initially bare 4H-SiC(11-20) slab + 3.7 Cl nm⁻², removal of one surface atom as SiCl(g), surface area of 1.07 nm² per cell
functional: RPBE//r2SCAN+rVV10
remark: not checked against measurements; an upper bound
lowest-energy removal cost among the sites examined, any ligands taken off the surface: 3.78 eV

monoclinic zirconium oxide [P2<sub>1</sub>/c], N–Sc defect pair (N<sub>O</sub>–Sc<sub>Zr</sub>), net charge +1, electron spin 1/2, host O site with 3 bonds to Zr averaging 2.09 Å, symmetry close to C1
functional: r2SCAN on HSE06 geometries
N↑ − N↓ summed over all N atoms: 0.77 electrons
N↑ − N↓ summed over all O atoms: 0.22 electrons
N↑ − N↓ summed over all Sc atoms: -0.01 electrons
N↑ − N↓ summed over all Zr atoms: 0.02 electrons

non-crystalline In–Ga–Zn oxide with [In]:[Ga]:[Zn] = 4:2:3, O atom (bonded to 3 In and 1 Zn; 2.55 Å from the defect) at an O vacancy holding one H (charge -1; as H on metal; the missing O was bonded to 3 In and 1 Zn; nearest metals In at 2.0 Å, In at 2.0 Å, Zn at 2.3 Å, In at 2.7 Å and Zn at 3.2 Å)
functional: LAK on r2SCAN geometries
remark: such values missed their lab check; a learned potential made the glass; it may ionize in a larger cell; metals trap two of the electrons, and in HSE06 such forms are almost never as stable as charge +1
¹⁷O C_Q: 2.41 MHz

Os [P63/mmc], dissolved Re
functional: PBEsol on r2SCAN geometries
remark: the same calculation in r2SCAN missed its lab check on differences between solutes
activation energy for vacancy-mediated diffusion at equilibrium, referenced to the most stable site: 6.78 eV